Calculated properties

orthorhombic Ca₃AlP₃ (Pnma, no. 62) by r2SCAN => atomic volume 23 A^3/atom
monoclinic GeSiS₃ (Pc, no. 7) by r2SCAN+rVV10 => volumetric mass density 2.69 g/cm³, ΔE vs. competing phases 43 meV/atom, cohesive energy 4.14 eV/atom
CsBa2TaNb2O10 (P4/mmm) by HSE06 => theoretical VBM–CBM gap 3.4 eV
monoclinic Ni₉Au₂O₁₃ (P2/m, no. 10) by r2SCAN => atomic volume 11 A^3/atom
tetragonal ordered Hf₀.₂Ti₀.₈N (I4/m, no. 87) by r2SCAN => atomic volume 10 A^3/atom
hexagonal Li₆Nb₇O₁₄(0001) surface (P6₃/m, no. 176) by r2SCAN => surface formation energy 1.0 J/m²
V2Mn (P-3m1) by r2SCAN => net magnetization 0.0 Bohr magnetons per atom
cubic Mg₇GeSe₂S₆ (Fm-3m, no. 225), P substituting for S (PS) by r2SCAN+rVV10, against HSE06's band edges => acceptor transition level of the dopant relative to the valence-band maximum 0.69 eV, min(E_T − E_V, E_C − E_T) for the deepest defect level 0.69 eV